Compound & Case & Theory & Remark & Initial-state ΔBE(O 1s) vs. the O mean in the defect-free film [eV] & Change in the atom's initial-state O 1s binding energy on introducing the defect [eV] \\
\hline
amorphous In-Zn mixed oxide with a molar In-to-Zn ratio of 5:1 & O atom (bonded to 4 In; 3.81 Å from the defect) at an O vacancy (charge +2; the missing O was bonded to 2 In and 1 Zn; nearest metals Zn at 2.3 Å, In at 2.5 Å, In at 2.9 Å, Zn at 3.2 Å and In at 3.2 Å) & DFT-r2SCAN & not checked against measurements; a learned potential made the glass; without the cell's charged background, about 0.2 eV higher per unit of positive charge; with the core hole its sign may differ & -0.14 & 0.20 \\